Relaxed structures from a DFT study of AlI3 adsorbed on Al/Sc-terminated Al3Sc(111) precovered with 2.5 (MeCp) per nm²

They can include metastable forms and reference structures, such as a clean host or a free molecule. Learned potentials proposed many of the starting structures, and made any amorphous part.

A slab (Al85C30H35I3Sc28), relaxed in rev-vdW-DF2 with the first 56 atoms held:
181
Lattice="15.3199 0 0 -7.66 13.2674 0 0 0 25" pbc="T T F"
Sc 0 0 6
Al 7.66 0 6
Al 2.736 0.948 6
Al 10.396 0.948 6
Sc 5.471 1.895 6
Al 13.131 1.895 6
Al 0.547 2.843 6
Al 8.207 2.843 6
Al 3.283 3.791 6
Sc 10.943 3.791 6
Al -1.641 4.738 6
Al 6.019 4.738 6
Sc 1.094 5.686 6
Al 8.754 5.686 6
Al -3.83 6.634 6
Al 3.83 6.634 6
Al -1.094 7.581 6
Sc 6.566 7.581 6
Al 1.641 8.529 6
Al 9.301 8.529 6
Sc -3.283 9.477 6
Al 4.377 9.477 6
Al -0.547 10.424 6
Al 7.113 10.424 6
Al -5.471 11.372 6
Sc 2.189 11.372 6
Al -2.736 12.32 6
Al 4.924 12.32 6
Al 6.019 0.316 8.364
Al 13.678 0.316 8.364
Al 1.094 1.264 8.364
Sc 8.754 1.264 8.364
Al 3.83 2.211 8.364
Al 11.49 2.211 8.364
Sc -1.094 3.159 8.364
Al 6.566 3.159 8.364
Al 1.641 4.107 8.364
Al 9.301 4.107 8.364
Sc 4.377 5.054 8.364
Al 12.037 5.054 8.364
Al -0.547 6.002 8.364
Al 7.113 6.002 8.364
Al 2.189 6.95 8.364
Sc 9.848 6.95 8.364
Al -2.736 7.897 8.364
Al 4.924 7.897 8.364
Sc 0 8.845 8.364
Al 7.66 8.845 8.364
Al -4.924 9.793 8.364
Al 2.736 9.793 8.364
Al -2.189 10.74 8.364
Sc 5.471 10.74 8.364
Al 0.547 11.688 8.364
Al 8.207 11.688 8.364
Sc -4.377 12.636 8.364
Al 3.283 12.636 8.364
Al -0.544 1.588 10.731
Sc 2.172 2.508 10.698
Al 12.589 3.481 10.706
Sc 7.672 4.444 10.7
Sc -2.162 6.332 10.707
Sc 3.31 8.191 10.691
Al -1.689 9.187 10.736
Sc 8.775 10.117 10.741
Sc -1.071 11.999 10.695
Al -6.024 12.97 10.735
Sc 12.045 0.642 10.79
Al 4.412 0.665 10.768
Al 7.083 1.63 10.778
Al 9.814 2.512 10.763
Al 4.898 3.443 10.779
Al 0.019 4.447 10.79
Al 2.72 5.332 10.822
Al 10.413 5.393 10.757
Al 0.575 7.274 10.828
Al 8.191 7.261 10.794
Al -4.363 8.211 10.812
Al 1.134 10.123 10.812
Al -3.807 11.087 10.833
Al 3.819 11.055 10.85
Al 6.528 11.955 10.841
Al 1.642 12.931 10.831
Al 5.476 6.284 10.866
Al 6.029 9.149 10.859
Al 0.538 2.899 13.049
Al -1.678 4.688 13.021
Al -0.579 10.354 12.996
Al 7.516 0.214 13.063
Al 10.3 0.948 13.079
Al 2.893 0.989 13.123
Al 13.262 1.98 13.061
Sc 10.966 3.735 13.118
Al 5.947 4.495 13.063
Al 8.883 5.646 13.101
Al 3.756 6.543 13.082
Al 11.497 6.585 13.139
Al -1.12 7.712 13.053
Al 9.296 8.425 13.054
Al 1.665 8.572 13.09
Al -5.454 11.526 13.052
Al -2.683 12.531 13.083
Sc -0.005 0.052 13.166
Al 8.161 2.851 13.238
Al 3.315 3.742 13.24
Al 4.384 9.509 13.17
Al 7.12 10.442 13.207
Al 4.899 12.256 13.338
Sc 6.586 7.482 13.539
Sc -3.373 9.547 13.509
Sc 0.966 5.726 13.566
Sc 2.075 11.412 13.677
Sc 5.444 1.911 14.541
H -0.767 11.694 15.221
H -1.743 4.949 15.424
C -0.729 5.354 15.399
H 4.917 5.504 15.404
C -0.395 6.75 15.393
H -1.121 7.562 15.403
C -4.526 10.743 15.377
H -5.226 11.582 15.435
C 0.298 11.636 15.418
Al 13.473 0.425 15.503
H 8.553 0.535 15.501
H 7.565 5.023 15.492
C 7.09 6.003 15.531
C 5.692 6.255 15.499
C -4.891 9.37 15.533
H 9.405 9.017 15.558
C 1.172 12.755 15.567
C -3.129 10.836 15.651
C 0.429 4.635 15.817
C 0.962 6.862 15.822
C 5.489 7.631 15.776
C 1.01 10.478 15.832
H -2.576 11.762 15.755
I 0.924 0.689 15.921
I 11.704 2.687 15.863
H 11.006 6.521 15.884
C 7.733 7.228 15.857
H 4.524 8.112 15.885
C -3.747 8.626 15.941
H 0.584 9.484 15.913
H 0.469 3.566 16.019
H 1.513 7.779 16.004
C 6.752 8.239 16.03
C -2.66 9.541 15.983
C 2.412 12.268 16.044
C 1.452 5.571 16.119
H 8.794 7.311 16.069
H 6.375 10.377 16.074
H 8.511 2.796 16.196
H 3.364 4.6 16.233
C 2.308 10.864 16.238
H -1.655 9.315 16.334
H 3.246 12.883 16.362
C -3.774 7.243 16.519
H 3.925 0.046 16.598
C 4.607 0.89 16.633
C 4.222 2.249 16.649
H 3.199 2.605 16.606
C 6.947 9.606 16.612
H 7.997 9.925 16.621
H 4.311 10.169 16.646
C 6.022 0.836 16.745
H -2.765 6.848 16.694
C 6.521 2.163 16.842
C 5.401 3.033 16.766
C 2.737 5.283 16.815
H -1.036 13.205 16.841
H 5.455 4.112 16.874
H 3.026 8.952 16.917
H 3.305 6.204 17.001
C 3.281 10.018 16.988
C 7.938 2.579 17.115
H 11.033 7.267 17.497
H 8.484 1.792 17.656
H 7.96 3.491 17.73
H 6.598 9.623 17.659
H 2.543 4.801 17.788
I 5.549 12.996 18.003
H 3.26 10.289 18.056

A slab (Al85C30H35I3Sc28), relaxed in rev-vdW-DF2 with the first 56 atoms held:
181
Lattice="15.3199 0 0 -7.66 13.2674 0 0 0 25" pbc="T T F"
Sc 0 0 6
Al 7.66 0 6
Al 2.736 0.948 6
Al 10.396 0.948 6
Sc 5.471 1.895 6
Al 13.131 1.895 6
Al 0.547 2.843 6
Al 8.207 2.843 6
Al 3.283 3.791 6
Sc 10.943 3.791 6
Al -1.641 4.738 6
Al 6.019 4.738 6
Sc 1.094 5.686 6
Al 8.754 5.686 6
Al -3.83 6.634 6
Al 3.83 6.634 6
Al -1.094 7.581 6
Sc 6.566 7.581 6
Al 1.641 8.529 6
Al 9.301 8.529 6
Sc -3.283 9.477 6
Al 4.377 9.477 6
Al -0.547 10.424 6
Al 7.113 10.424 6
Al -5.471 11.372 6
Sc 2.189 11.372 6
Al -2.736 12.32 6
Al 4.924 12.32 6
Al 6.019 0.316 8.364
Al 13.678 0.316 8.364
Al 1.094 1.264 8.364
Sc 8.754 1.264 8.364
Al 3.83 2.211 8.364
Al 11.49 2.211 8.364
Sc -1.094 3.159 8.364
Al 6.566 3.159 8.364
Al 1.641 4.107 8.364
Al 9.301 4.107 8.364
Sc 4.377 5.054 8.364
Al 12.037 5.054 8.364
Al -0.547 6.002 8.364
Al 7.113 6.002 8.364
Al 2.189 6.95 8.364
Sc 9.848 6.95 8.364
Al -2.736 7.897 8.364
Al 4.924 7.897 8.364
Sc 0 8.845 8.364
Al 7.66 8.845 8.364
Al -4.924 9.793 8.364
Al 2.736 9.793 8.364
Al -2.189 10.74 8.364
Sc 5.471 10.74 8.364
Al 0.547 11.688 8.364
Al 8.207 11.688 8.364
Sc -4.377 12.636 8.364
Al 3.283 12.636 8.364
Al -0.552 1.601 10.738
Sc 2.165 2.517 10.715
Al 12.613 3.491 10.727
Sc 7.687 4.444 10.69
Al 10.413 5.392 10.746
Sc -2.183 6.333 10.672
Sc 3.294 8.174 10.72
Sc 8.777 10.128 10.743
Sc -1.071 12 10.703
Al -6.027 12.981 10.738
Sc 12.043 0.642 10.8
Al 4.415 0.673 10.762
Al 7.091 1.627 10.79
Al 9.819 2.512 10.77
Al 4.916 3.446 10.755
Al 0.005 4.457 10.788
Al 2.725 5.331 10.817
Al 5.517 6.304 10.809
Al 0.547 7.27 10.819
Al 8.197 7.271 10.798
Al -4.364 8.222 10.804
Al -1.678 9.166 10.765
Al 1.123 10.125 10.793
Al -3.804 11.092 10.839
Al 6.524 11.952 10.849
Al 1.643 12.919 10.814
Al 6.027 9.148 10.875
Al 3.818 11.039 10.864
Al 5.973 4.501 13.045
Al 3.91 6.511 13.012
Al -0.58 10.339 13.002
Al 7.542 0.216 13.087
Al 10.303 0.926 13.079
Al 2.903 0.983 13.147
Al 13.257 2.003 13.07
Al 0.511 2.944 13.066
Al 3.406 3.676 13.148
Sc 10.974 3.752 13.102
Al -1.647 4.748 13.077
Al 8.893 5.646 13.087
Al 11.505 6.595 13.148
Al -1.127 7.65 13.097
Al 9.315 8.437 13.056
Al 1.601 8.581 13.053
Al -5.459 11.531 13.059
Al -2.658 12.556 13.086
Sc -0.012 0.07 13.164
Al 8.152 2.859 13.224
Al 4.402 9.473 13.214
Al 7.127 10.44 13.228
Al 4.896 12.226 13.316
Sc 1.12 5.734 13.546
Sc -3.362 9.557 13.487
Sc 6.633 7.471 13.606
Sc 2.077 11.384 13.682
Sc 5.469 1.925 14.591
C -4.501 10.802 15.342
H -0.738 11.525 15.298
H 5.191 5.323 15.439
H -5.209 11.633 15.426
Al 13.459 0.4 15.454
H 7.837 5.013 15.455
C 7.311 5.965 15.53
C -4.847 9.428 15.537
C 0.333 11.511 15.467
H 8.493 0.434 15.552
C 5.902 6.132 15.553
C 1.713 6.955 15.643
H 2.185 7.931 15.627
H 9.452 9.073 15.584
C -3.097 10.918 15.585
C 1.159 12.666 15.604
I 11.367 2.452 15.733
C 2.4 5.715 15.7
H -2.563 11.858 15.674
C 1.432 4.686 15.832
H 3.47 5.585 15.776
C 0.318 6.683 15.772
I 0.95 0.73 15.89
H -2 4.941 15.879
C 0.146 5.282 15.918
H 11.105 6.591 15.914
C 7.886 7.213 15.889
H -0.472 7.426 15.863
C 5.619 7.478 15.898
C -3.682 8.708 15.923
H 0.726 9.368 15.95
C -2.606 9.634 15.927
C 1.105 10.38 15.855
H 1.62 3.626 15.972
C 2.43 12.229 16.043
H -1.008 3.486 16.107
H 8.946 7.355 16.072
H 4.63 7.888 16.071
C 6.853 8.153 16.135
H 6.586 10.32 16.122
H -1.588 9.41 16.239
C 2.394 10.822 16.232
C -1.083 4.555 16.348
H 8.469 2.937 16.379
H 4.406 10.056 16.374
H 3.245 12.873 16.35
C -3.636 7.326 16.497
H 3.841 0.135 16.598
H -2.604 6.959 16.563
C 4.554 0.952 16.66
C 4.231 2.329 16.694
H 3.234 2.751 16.663
C 7.009 9.515 16.744
C 5.965 0.833 16.791
C 5.44 3.054 16.839
C 6.519 2.135 16.918
H 8.062 9.764 16.93
C 3.457 10.033 16.924
H -1.132 13.174 16.872
H 5.533 4.126 16.985
H 3.152 8.99 17.08
C 7.939 2.492 17.236
H -1.209 4.635 17.443
H -4.048 7.333 17.521
H 8.513 1.611 17.555
H 6.491 9.559 17.715
H 3.658 10.471 17.914
I 5.588 13.095 17.986
H 7.972 3.23 18.053

A slab (Al85C30H35I3Sc28), relaxed in rev-vdW-DF2 with the first 56 atoms held:
181
Lattice="15.3199 0 0 -7.66 13.2674 0 0 0 25" pbc="T T F"
Sc 0 0 6
Al 7.66 0 6
Al 2.736 0.948 6
Al 10.396 0.948 6
Sc 5.471 1.895 6
Al 13.131 1.895 6
Al 0.547 2.843 6
Al 8.207 2.843 6
Al 3.283 3.791 6
Sc 10.943 3.791 6
Al -1.641 4.738 6
Al 6.019 4.738 6
Sc 1.094 5.686 6
Al 8.754 5.686 6
Al -3.83 6.634 6
Al 3.83 6.634 6
Al -1.094 7.581 6
Sc 6.566 7.581 6
Al 1.641 8.529 6
Al 9.301 8.529 6
Sc -3.283 9.477 6
Al 4.377 9.477 6
Al -0.547 10.424 6
Al 7.113 10.424 6
Al -5.471 11.372 6
Sc 2.189 11.372 6
Al -2.736 12.32 6
Al 4.924 12.32 6
Al 6.019 0.316 8.364
Al 13.678 0.316 8.364
Al 1.094 1.264 8.364
Sc 8.754 1.264 8.364
Al 3.83 2.211 8.364
Al 11.49 2.211 8.364
Sc -1.094 3.159 8.364
Al 6.566 3.159 8.364
Al 1.641 4.107 8.364
Al 9.301 4.107 8.364
Sc 4.377 5.054 8.364
Al 12.037 5.054 8.364
Al -0.547 6.002 8.364
Al 7.113 6.002 8.364
Al 2.189 6.95 8.364
Sc 9.848 6.95 8.364
Al -2.736 7.897 8.364
Al 4.924 7.897 8.364
Sc 0 8.845 8.364
Al 7.66 8.845 8.364
Al -4.924 9.793 8.364
Al 2.736 9.793 8.364
Al -2.189 10.74 8.364
Sc 5.471 10.74 8.364
Al 0.547 11.688 8.364
Al 8.207 11.688 8.364
Sc -4.377 12.636 8.364
Al 3.283 12.636 8.364
Al -0.556 1.599 10.744
Sc 2.163 2.518 10.71
Al 12.609 3.489 10.723
Sc 7.683 4.445 10.688
Al 10.407 5.393 10.744
Sc -2.185 6.332 10.672
Sc 3.294 8.176 10.716
Sc 8.775 10.129 10.745
Sc -1.069 11.997 10.703
Al -6.029 12.982 10.74
Sc 12.041 0.643 10.8
Al 4.412 0.672 10.764
Al 7.085 1.627 10.788
Al 9.813 2.508 10.774
Al 4.913 3.447 10.754
Al 0.002 4.453 10.793
Al 2.717 5.332 10.814
Al 5.508 6.302 10.816
Al 0.546 7.264 10.822
Al 8.191 7.271 10.792
Al -4.368 8.221 10.804
Al -1.68 9.162 10.765
Al 1.121 10.116 10.806
Al -3.806 11.093 10.84
Al 6.523 11.957 10.848
Al 1.644 12.914 10.809
Al 6.024 9.151 10.869
Al 3.816 11.042 10.86
Al 5.969 4.507 13.043
Al 3.881 6.511 13.013
Al -0.591 10.334 13.004
Al 7.551 0.215 13.084
Al 10.306 0.913 13.084
Al 2.896 0.98 13.142
Al 13.246 2.001 13.081
Al 0.504 2.925 13.065
Al 3.402 3.684 13.144
Sc 10.963 3.756 13.092
Al -1.661 4.74 13.07
Al 8.883 5.651 13.087
Al 11.5 6.593 13.141
Al -1.126 7.645 13.11
Al 9.304 8.433 13.052
Al 1.599 8.554 13.067
Al -5.458 11.532 13.064
Al -2.654 12.554 13.083
Sc -0.019 0.066 13.181
Al 8.138 2.862 13.218
Al 4.391 9.481 13.202
Al 7.118 10.44 13.215
Al 4.88 12.224 13.321
Sc -3.373 9.55 13.478
Sc 1.1 5.707 13.583
Sc 6.613 7.481 13.588
Sc 2.06 11.367 13.678
Sc 5.462 1.928 14.568
C -4.539 10.786 15.312
H -0.792 11.411 15.272
H 5.087 5.401 15.427
C 0.281 11.426 15.435
H -5.249 11.614 15.415
H 8.366 0.365 15.534
Al 13.415 0.389 15.464
H 7.73 5.027 15.471
C 7.223 5.99 15.54
C 5.818 6.19 15.544
H 9.412 9.055 15.547
C -4.887 9.41 15.504
C -3.139 10.902 15.581
C 1.067 12.608 15.583
I 11.255 2.427 15.698
C 1.705 6.82 15.732
H 2.225 7.773 15.737
H -2.607 11.843 15.68
C 1.297 4.567 15.848
H -2.114 4.964 15.831
H 3.381 5.345 15.844
C 2.321 5.543 15.766
C 0.296 6.623 15.823
C 1.084 10.321 15.839
C 0.044 5.23 15.926
H 11.079 6.572 15.897
C 7.824 7.23 15.888
H -0.456 7.405 15.916
C 5.564 7.547 15.865
C -3.728 8.693 15.913
H 0.742 9.295 15.926
C -2.652 9.619 15.93
I 0.887 0.618 15.951
H 1.424 3.494 15.971
H 4.583 7.983 16.017
C 2.346 12.214 16.044
H -1.179 3.48 16.096
H 8.884 7.349 16.082
C 6.81 8.197 16.109
H 6.536 10.362 16.099
C 2.35 10.808 16.239
C -1.223 4.553 16.328
H -1.639 9.394 16.256
H 3.136 12.884 16.36
H 3.778 0.159 16.545
H 8.373 3.118 16.545
C -3.695 7.317 16.5
H 4.386 10.124 16.454
C 4.498 0.968 16.621
C 4.19 2.35 16.641
H 3.197 2.783 16.581
H -2.664 6.961 16.615
C 6.986 9.561 16.708
C 5.904 0.834 16.78
C 5.404 3.062 16.804
C 6.47 2.13 16.911
H 5.509 4.135 16.939
H 8.044 9.816 16.854
H -1.204 13.169 16.873
C 3.416 10.054 16.961
H 3.147 8.998 17.092
C 7.88 2.469 17.286
H 8.499 1.57 17.402
H -1.374 4.646 17.418
H -4.155 7.329 17.504
H 6.505 9.605 17.698
H 3.556 10.484 17.965
I 5.465 13.142 18.003
H 7.896 3.007 18.248

A slab (Al85C30H35I3Sc28), relaxed in rev-vdW-DF2 with the first 56 atoms held:
181
Lattice="15.3199 0 0 -7.66 13.2674 0 0 0 25" pbc="T T F"
Sc 0 0 6
Al 7.66 0 6
Al 2.736 0.948 6
Al 10.396 0.948 6
Sc 5.471 1.895 6
Al 13.131 1.895 6
Al 0.547 2.843 6
Al 8.207 2.843 6
Al 3.283 3.791 6
Sc 10.943 3.791 6
Al -1.641 4.738 6
Al 6.019 4.738 6
Sc 1.094 5.686 6
Al 8.754 5.686 6
Al -3.83 6.634 6
Al 3.83 6.634 6
Al -1.094 7.581 6
Sc 6.566 7.581 6
Al 1.641 8.529 6
Al 9.301 8.529 6
Sc -3.283 9.477 6
Al 4.377 9.477 6
Al -0.547 10.424 6
Al 7.113 10.424 6
Al -5.471 11.372 6
Sc 2.189 11.372 6
Al -2.736 12.32 6
Al 4.924 12.32 6
Al 6.019 0.316 8.364
Al 13.678 0.316 8.364
Al 1.094 1.264 8.364
Sc 8.754 1.264 8.364
Al 3.83 2.211 8.364
Al 11.49 2.211 8.364
Sc -1.094 3.159 8.364
Al 6.566 3.159 8.364
Al 1.641 4.107 8.364
Al 9.301 4.107 8.364
Sc 4.377 5.054 8.364
Al 12.037 5.054 8.364
Al -0.547 6.002 8.364
Al 7.113 6.002 8.364
Al 2.189 6.95 8.364
Sc 9.848 6.95 8.364
Al -2.736 7.897 8.364
Al 4.924 7.897 8.364
Sc 0 8.845 8.364
Al 7.66 8.845 8.364
Al -4.924 9.793 8.364
Al 2.736 9.793 8.364
Al -2.189 10.74 8.364
Sc 5.471 10.74 8.364
Al 0.547 11.688 8.364
Al 8.207 11.688 8.364
Sc -4.377 12.636 8.364
Al 3.283 12.636 8.364
Al -0.546 1.591 10.731
Sc 2.171 2.51 10.698
Al 12.587 3.483 10.705
Sc 7.671 4.445 10.7
Sc -2.163 6.335 10.707
Sc 3.31 8.193 10.692
Al -1.689 9.19 10.737
Sc 8.774 10.12 10.742
Sc -1.072 12.001 10.696
Al -6.025 12.973 10.734
Sc 12.044 0.646 10.789
Al 4.411 0.667 10.766
Al 7.082 1.631 10.778
Al 9.812 2.513 10.764
Al 4.897 3.444 10.781
Al 0.017 4.45 10.789
Al 2.717 5.334 10.819
Al 10.411 5.397 10.758
Al 0.574 7.279 10.832
Al 8.19 7.263 10.793
Al -4.364 8.214 10.812
Al 1.134 10.126 10.812
Al -3.808 11.089 10.834
Al 3.815 11.06 10.847
Al 6.527 11.96 10.838
Al 1.642 12.932 10.834
Al 5.475 6.286 10.863
Al 6.027 9.153 10.857
Al 0.537 2.905 13.05
Al -1.681 4.691 13.02
Al -0.579 10.356 13
Al 7.515 0.219 13.065
Al 2.893 0.996 13.122
Al 10.299 0.951 13.081
Al 13.26 1.985 13.058
Sc 10.962 3.74 13.118
Al 5.946 4.503 13.062
Al 8.878 5.651 13.103
Al 3.749 6.543 13.075
Al 11.494 6.59 13.138
Al -1.126 7.716 13.054
Al 9.294 8.428 13.053
Al 1.666 8.581 13.096
Al -5.457 11.532 13.052
Al -2.685 12.539 13.083
Sc -0.008 0.059 13.164
Al 8.159 2.857 13.239
Al 3.31 3.75 13.241
Al 4.375 9.522 13.165
Al 7.117 10.452 13.2
Al 4.895 12.263 13.341
Sc 6.577 7.495 13.523
Sc -3.378 9.555 13.511
Sc 0.958 5.734 13.564
Sc 2.073 11.421 13.702
Sc 5.443 1.925 14.538
H -0.768 11.76 15.221
H -1.756 4.949 15.418
C -0.745 5.361 15.391
H 4.875 5.55 15.397
C -0.423 6.761 15.375
H -1.158 7.565 15.389
C -4.531 10.759 15.376
H -5.226 11.602 15.434
C 0.293 11.682 15.434
Al 13.468 0.437 15.501
H 8.592 0.569 15.511
H 7.521 5.058 15.506
C 7.049 6.04 15.533
C 5.653 6.298 15.487
C -4.903 9.388 15.533
H 9.392 9.039 15.558
C 1.188 12.784 15.587
C 5.455 7.68 15.746
C -3.133 10.846 15.655
C 0.417 4.657 15.821
C 0.931 6.888 15.812
C 7.697 7.265 15.849
H 4.492 8.168 15.844
H -2.577 11.769 15.761
I 0.927 0.711 15.911
I 11.694 2.69 15.864
H 10.974 6.539 15.886
C -3.763 8.639 15.944
H 0.534 9.524 15.931
C 0.978 10.511 15.852
H 0.466 3.589 16.03
H 1.471 7.811 15.991
C 6.72 8.284 16.001
C -2.672 9.549 15.988
C 1.43 5.604 16.121
H 8.757 7.345 16.067
H 6.278 10.404 16.072
C 2.413 12.273 16.073
H 8.488 2.897 16.2
H 3.345 4.641 16.256
H -1.669 9.319 16.342
C 2.281 10.872 16.27
H 3.258 12.871 16.395
C -3.799 7.256 16.521
H 7.949 10.012 16.505
H 3.929 0.076 16.607
C 4.607 0.924 16.637
C 4.217 2.281 16.64
H 3.192 2.635 16.59
C 6.913 9.656 16.57
H -2.792 6.853 16.692
H 4.268 10.174 16.75
C 6.022 0.877 16.754
C 6.515 2.207 16.839
C 5.392 3.072 16.752
C 2.713 5.329 16.827
H 5.44 4.152 16.851
H 2.98 8.946 16.942
H -1.032 13.249 16.858
H 3.277 6.254 17.005
C 3.225 10.012 17.042
C 7.929 2.629 17.114
H 11.011 7.283 17.5
H 8.493 1.827 17.612
H 6.638 9.662 17.638
H 7.947 3.512 17.772
H 2.516 4.856 17.804
I 5.564 13.014 18.007
H 3.156 10.262 18.114

A slab (Al85C30H35I3Sc28), relaxed in rev-vdW-DF2 with the first 56 atoms held:
181
Lattice="15.3199 0 0 -7.66 13.2674 0 0 0 25" pbc="T T F"
Sc 0 0 6
Al 7.66 0 6
Al 2.736 0.948 6
Al 10.396 0.948 6
Sc 5.471 1.895 6
Al 13.131 1.895 6
Al 0.547 2.843 6
Al 8.207 2.843 6
Al 3.283 3.791 6
Sc 10.943 3.791 6
Al -1.641 4.738 6
Al 6.019 4.738 6
Sc 1.094 5.686 6
Al 8.754 5.686 6
Al -3.83 6.634 6
Al 3.83 6.634 6
Al -1.094 7.581 6
Sc 6.566 7.581 6
Al 1.641 8.529 6
Al 9.301 8.529 6
Sc -3.283 9.477 6
Al 4.377 9.477 6
Al -0.547 10.424 6
Al 7.113 10.424 6
Al -5.471 11.372 6
Sc 2.189 11.372 6
Al -2.736 12.32 6
Al 4.924 12.32 6
Al 6.019 0.316 8.364
Al 13.678 0.316 8.364
Al 1.094 1.264 8.364
Sc 8.754 1.264 8.364
Al 3.83 2.211 8.364
Al 11.49 2.211 8.364
Sc -1.094 3.159 8.364
Al 6.566 3.159 8.364
Al 1.641 4.107 8.364
Al 9.301 4.107 8.364
Sc 4.377 5.054 8.364
Al 12.037 5.054 8.364
Al -0.547 6.002 8.364
Al 7.113 6.002 8.364
Al 2.189 6.95 8.364
Sc 9.848 6.95 8.364
Al -2.736 7.897 8.364
Al 4.924 7.897 8.364
Sc 0 8.845 8.364
Al 7.66 8.845 8.364
Al -4.924 9.793 8.364
Al 2.736 9.793 8.364
Al -2.189 10.74 8.364
Sc 5.471 10.74 8.364
Al 0.547 11.688 8.364
Al 8.207 11.688 8.364
Sc -4.377 12.636 8.364
Al 3.283 12.636 8.364
Sc 12.024 0.614 10.742
Sc 2.177 2.551 10.682
Sc 7.687 4.442 10.719
Sc -2.172 6.309 10.675
Al 8.234 7.274 10.718
Sc 3.299 8.201 10.736
Al 1.072 10.069 10.75
Al 3.852 11.03 10.736
Sc -1.077 11.992 10.679
Al 4.389 0.69 10.778
Al -0.555 1.558 10.788
Al 7.089 1.58 10.835
Al 4.966 3.453 10.808
Al 12.547 3.478 10.761
Al 0.026 4.46 10.793
Al 10.412 5.348 10.796
Al 5.454 6.267 10.762
Al 0.555 7.272 10.832
Al -4.364 8.23 10.787
Al -1.654 9.163 10.804
Al 6.025 9.197 10.76
Sc 8.805 10.12 10.791
Al -3.812 11.12 10.836
Al 6.585 12.001 10.826
Al -6.027 13.005 10.806
Al 1.604 13.007 10.783
Al 9.83 2.526 10.856
Al 2.754 5.363 10.854
Al 13.114 2.005 13.029
Al 0.497 2.843 12.995
Al -1.617 4.699 13.039
Al -3.819 6.656 12.982
Sc 6.57 7.569 13.039
Sc 2.165 11.359 13.034
Al -2.652 12.574 13.036
Al 3.44 3.706 13.097
Al 8.751 5.795 13.069
Al -1.109 7.659 13.135
Al 1.597 8.591 13.137
Al -0.512 10.406 13.133
Al 7.08 10.361 13.128
Al -5.471 11.584 13.13
Al 4.841 12.179 13.112
Al 10.332 0.902 13.195
Al 2.806 1 13.18
Al 8.082 2.762 13.156
Al 3.937 6.589 13.162
Al 7.642 0.018 13.27
Al 6.031 4.706 13.257
Al 9.303 8.436 13.27
Al 4.379 9.463 13.27
Sc -3.43 9.566 13.417
Sc 1.123 5.705 13.549
Sc 15.179 0.025 13.554
Sc 10.902 3.811 13.561
Sc 5.473 1.934 14.423
C -4.782 10.746 15.034
C -5.01 9.268 15.151
H 13.008 1.593 15.391
C 13.833 0.891 15.46
C 10.17 5.155 15.546
H 9.631 6.1 15.527
C -3.404 10.997 15.463
H -5.542 11.41 15.46
H 1.908 3.371 15.558
C 1.576 4.406 15.607
H -3.398 7.725 15.603
H 9.349 8.969 15.596
H -2.978 11.99 15.579
H 5.059 12.22 15.633
C 6.014 12.745 15.569
C 9.571 3.878 15.718
C 0.237 4.865 15.742
C 11.576 4.995 15.675
C 2.433 5.54 15.716
H -2.997 5.782 15.735
C -0.133 1.201 15.758
H 8.501 3.701 15.78
H -0.654 4.247 15.803
H 3.52 5.509 15.782
H 0.285 2.194 15.877
C 0.273 6.27 15.908
C 1.632 6.697 15.922
C -3.768 8.734 15.859
C -2.779 9.832 15.868
H 7.138 10.003 15.858
H 9.614 0.981 16.006
C 10.594 2.925 16.005
C 11.825 3.629 15.962
H 3.163 8.22 16.024
C 7.26 12.182 15.974
H 6.638 4.975 16.122
H -0.59 6.889 16.143
H 1.503 8.861 16.072
C -7.129 13.251 16.052
H -0.868 8.873 16.197
H -0.821 10.65 16.205
H 12.791 3.234 16.266
C 2.143 8.025 16.39
H -6.105 13.166 16.413
C 5.914 0.737 16.527
C 4.543 1.095 16.549
C -1.422 9.773 16.489
H -1.334 12.998 16.509
H 3.699 0.411 16.556
H 11.303 0.953 16.557
C 10.38 1.548 16.559
C 6.676 1.933 16.599
C 4.47 2.511 16.643
C 7.42 10.812 16.554
H 7.757 1.976 16.665
C 5.786 3.039 16.694
H 3.562 3.097 16.755
H 8.441 10.633 16.911
C 6.151 4.468 16.973
H 5.258 5.055 17.23
H 6.76 10.71 17.432
H 2.177 8.036 17.494
H 10.046 1.622 17.609
H -1.516 9.76 17.59
H 6.847 4.532 17.824
Al -4.309 8.465 17.898
I 8.654 7.449 18.008
I -2.556 6.903 18.891
I -4.376 10.783 18.971
